Calculated properties

According to r2SCAN, neutral Ta on the Si site (site 2 of 2) in tetragonal YSi2TaO8 (I-4m2) (periodic cell with 36 atoms) has a net spin magnetic moment per cell of 1 Bohr magnetons and a largest atomic spin magnetic moment of 0.140 Bohr magnetons.
According to PBE, a neutral vacancy on the Co sublattice (6-fold site) in spinel Co3O4 (periodic cell with 28 atoms) (remark: doubtful) has a net spin magnetic moment per cell of 0.287 Bohr magnetons and a largest atomic spin magnetic moment of 2.396 Bohr magnetons.
At the r2SCAN level, a neutral vacancy on the Ti sublattice in tetragonal Ti2CaSrO6 (I-42m) (periodic cell with 40 atoms) shows a net spin magnetic moment per cell of 3.998 Bohr magnetons and a largest atomic spin magnetic moment of 0.407 Bohr magnetons.
At the HSE06 level, a neutral vacancy on the Zn sublattice in trigonal ZnMgSSe (P3m1) (periodic cell with 36 atoms) (remark: doubtful) shows a net spin magnetic moment per cell of 2 Bohr magnetons and a largest atomic spin magnetic moment of 0.236 Bohr magnetons.